DFT results

With rVV10, we obtain for Bi4S3OCl4 (space group P3m1, trigonal) an elastic stiffness coefficient c13 of 16.03 GPa, an elastic stiffness coefficient c33 of 23.74 GPa, an elastic stiffness coefficient c44 of 9.11 GPa and a VRH Poisson's ratio of 0.297.

Calculations on VMoP2 (space group P-3m1, trigonal) with HSE06 hybrid DFT yield an elastic stiffness coefficient c13 of 155.6 GPa, an elastic stiffness coefficient c33 of 503.6 GPa, an elastic stiffness coefficient c44 of 249.8 GPa, a VRH Poisson's ratio of 0.209, a speed of sound (longitudinal, polycrystalline) of 8.255 km s⁻¹ and a speed of sound (shear waves, polycrystal) of 5.008 km s⁻¹.

Calculations on SrPdSb (space group P-6m2, hexagonal) with HSE06 hybrid DFT yield an elastic stiffness coefficient c13 of 32.59 GPa, an elastic stiffness coefficient c33 of 52.69 GPa, an elastic stiffness coefficient c44 of 22.01 GPa, a VRH Poisson's ratio of 0.362, a speed of sound (longitudinal, polycrystalline) of 3.515 km s⁻¹ and a speed of sound (shear waves, polycrystal) of 1.635 km s⁻¹.

With HSE06 hybrid DFT, we obtain for Rh2FeAl (space group P4/mmm, tetragonal) an elastic stiffness coefficient c13 of 137.2 GPa, an elastic stiffness coefficient c33 of 365.0 GPa, an elastic stiffness coefficient c44 of 84.55 GPa, a largest local magnetic moment (spin contribution) of 3.631 μB, a VRH Poisson's ratio of 0.295 and a speed of sound (longitudinal, polycrystalline) of 6.223 km s⁻¹.

With r2SCAN meta-GGA, we obtain for CsRbCaH4 (space group I4mm, tetragonal) an elastic stiffness coefficient c13 of 7.46 GPa, an elastic stiffness coefficient c33 of 31.83 GPa, an elastic stiffness coefficient c44 of 7.89 GPa, a VRH Poisson's ratio of 0.229, a speed of sound (longitudinal, polycrystalline) of 3.423 km s⁻¹ and a speed of sound (shear waves, polycrystal) of 2.030 km s⁻¹.

With DFT (PBEsol), we obtain for Fr2AsIBr4 (space group I4mm, tetragonal) an elastic stiffness coefficient c13 of 8.33 GPa, an elastic stiffness coefficient c33 of 15.03 GPa, an elastic stiffness coefficient c44 of 7.38 GPa, a VRH Poisson's ratio of 0.270, a speed of sound (longitudinal, polycrystalline) of 1.901 km s⁻¹ and a speed of sound (shear waves, polycrystal) of 1.067 km s⁻¹.

Calculations on HfTiAuCu (space group P4mm, tetragonal) with DFT (PBEsol) yield an elastic stiffness coefficient c13 of 122.5 GPa, an elastic stiffness coefficient c33 of 225.4 GPa, an elastic stiffness coefficient c44 of 90.10 GPa, an isotropically averaged Drude plasma energy of 4.360 eV, a bare in-plane plasma frequency ωp,ab of 4.624 eV and a bare c-axis plasma frequency ωp,c of 3.778 eV.

With DFT (PBEsol), we obtain for ZrCo2As2 (space group I4/mmm, tetragonal) an elastic stiffness coefficient c13 of 139.9 GPa, an elastic stiffness coefficient c33 of 247.1 GPa, an elastic stiffness coefficient c44 of 34.27 GPa, a largest local magnetic moment (spin contribution) of 0.564 μB, a VRH Poisson's ratio of 0.361 and a speed of sound (longitudinal, polycrystalline) of 5.377 km s⁻¹.

Calculations on CaIrB (space group P-6m2, hexagonal) with N12 yield an elastic stiffness coefficient c13 of 58.84 GPa, an elastic stiffness coefficient c33 of 142.3 GPa, an elastic stiffness coefficient c44 of 36.11 GPa, an isotropically averaged Drude plasma energy of 5.064 eV, a bare in-plane plasma frequency ωp,ab of 5.882 eV and an orientationally averaged ρλ figure of merit of 14.39 10⁻¹⁶ Ω m².

Calculations on MgWRh2 (space group P4/mmm, tetragonal) with WC yield an elastic stiffness coefficient c13 of 128.3 GPa, an elastic stiffness coefficient c33 of 223.6 GPa, an elastic stiffness coefficient c44 of 126.5 GPa, a VRH Poisson's ratio of 0.261, a speed of sound (longitudinal, polycrystalline) of 5.187 km s⁻¹ and a speed of sound (shear waves, polycrystal) of 2.951 km s⁻¹.

Calculations on Mo2WAl (space group P4/mmm, tetragonal) with DFT (PBEsol) yield an elastic stiffness coefficient c13 of 200.3 GPa, an elastic stiffness coefficient c33 of 324.6 GPa, an elastic stiffness coefficient c44 of 91.75 GPa, a VRH Poisson's ratio of 0.344, a speed of sound (longitudinal, polycrystalline) of 5.607 km s⁻¹ and a speed of sound (shear waves, polycrystal) of 2.738 km s⁻¹.

With GAM, we obtain for ScCuSe2 (space group P-42_1m, tetragonal) an elastic stiffness coefficient c13 of 41.58 GPa, an elastic stiffness coefficient c33 of 66.83 GPa, an elastic stiffness coefficient c44 of 29.11 GPa, a VRH Poisson's ratio of 0.302, a speed of sound (longitudinal, polycrystalline) of 4.083 km s⁻¹ and a speed of sound (shear waves, polycrystal) of 2.175 km s⁻¹.

With rev-vdW-DF2, we obtain for InGaS2 (space group R3m) an elastic stiffness coefficient c13 of 11.55 GPa, an elastic stiffness coefficient c33 of 33.81 GPa, an elastic stiffness coefficient c44 of 9.71 GPa and a VRH Poisson's ratio of 0.253.

With DFT (PBEsol), we obtain for Mg3ZnSe4 (space group R-3m, rhombohedral) an elastic stiffness coefficient c13 of 39.63 GPa, an elastic stiffness coefficient c33 of 127.7 GPa, an elastic stiffness coefficient c44 of 40.65 GPa, a VRH Poisson's ratio of 0.252, a speed of sound (longitudinal, polycrystalline) of 5.088 km s⁻¹ and a speed of sound (shear waves, polycrystal) of 2.929 km s⁻¹.

Calculations on RbLiMgSe2 (space group I-4m2) with DFT (PBEsol) yield an elastic stiffness coefficient c13 of 12.11 GPa, an elastic stiffness coefficient c33 of 37.63 GPa, an elastic stiffness coefficient c44 of 8.47 GPa, a VRH Poisson's ratio of 0.259, a speed of sound (longitudinal, polycrystalline) of 3.446 km s⁻¹ and a speed of sound (shear waves, polycrystal) of 1.966 km s⁻¹.

With DFT (PBEsol), we obtain for AgCuAl2Te4 (space group I-42m, tetragonal) an elastic stiffness coefficient c13 of 45.12 GPa, an elastic stiffness coefficient c33 of 71.60 GPa, an elastic stiffness coefficient c44 of 27.56 GPa, a VRH Poisson's ratio of 0.332, a speed of sound (longitudinal, polycrystalline) of 3.893 km s⁻¹ and a speed of sound (shear waves, polycrystal) of 1.953 km s⁻¹.